DFT (LDA) predicts that a ZrSSe (Se-Zr-S from the bottom) on ZrS2 bilayer in AbC CbA stacking (sites lettered from the bottom, anions in capitals, strained to a common lattice) (remark: not checked against measurements) has a relative stacking energy (AbC AcB set to zero) of 56.09 meV per unit cell, a vdW gap d_vdW (atomic plane to atomic plane) of 3.384 Å and an electrostatic potential step Δφ across the slab (vacuum above minus below) of 144.0 mV.
HSE06-D3(BJ) on r2SCAN+rVV10 geometries predicts that a two-layer stack of CdI2-type ZnBr2 atop SnSe2 in antiparallel AbC BaC order (sites lettered from the bottom, anions in capitals, strained to a common lattice) (remark: not checked against measurements; sensitive to the layer spacing, which this method didn't relax) has a relative stacking energy (AbC AcB set to zero) of 1.75 meV per unit cell.